First-principles data

scandium indium aluminum nitride (ScInAl2N4) (P1), P1 order with 67% unlike pairs | MS2 (remark: doubtful) | hole conductivity effective mass (directional harmonic mean): 1.195 mₑ
cesium lithium lead chloride (CsLiPb2Cl6) (P4/mmm), at 3 GPa | DFT-LDA | hole conductivity effective mass (directional harmonic mean): 0.470 mₑ